{"formula": "OH-terminated amorphous SiO2 (4.1 OH nm⁻²)", "case": "bis(ethylcyclopentadienyl)ruthenium adsorbed on a full inhibitor layer of (dimethylamino)trimethylsilane (bound by SiMe3(NMe2) + H* → SiC3H9* + C2H7N; 2.8 per nm²), less one molecule per cell,, 1.45 nm² cell", "xc": "transition-state theory on r2SCAN+rVV10", "remark": "not checked against measurements; one patch of a glass that a learned potential made; the slab has a lower form; with estimated vibrations", "Arrhenius activation energy E_a,des for desorption of the intact molecule, T = 250 °C [eV]": 0.65, "log10 of the pre-exponential for desorption of the adsorbed molecule without reaction, in s⁻¹, at 250 °C": 18.2, "log10(k_des/s⁻¹) for molecular desorption at 150 °C": 10.5, "log10(k_des/s⁻¹) for molecular desorption at 250 °C": 12.0, "log10(k_des/s⁻¹) for molecular desorption at 350 °C": 13.0}